formula	system	theory	remark	Fermi level above the 4H-SiC VBM at which charge states 0 and -1 have equal formation energy [eV]
interstitial O near the interface of SiO2 on 4H-SiC(1-100)	0.0 Å into the 4H-SiC from interface 2, bonded to 1 C + 1 Si at charge +1, bonded to 2 Si at charge -2	HISS	one site in one model; a metastable level in HSE06; its rebonding leaves an atom further out short of a bond; its depth differs with its charge; the same calculation in HSE06 missed its lab check	3.50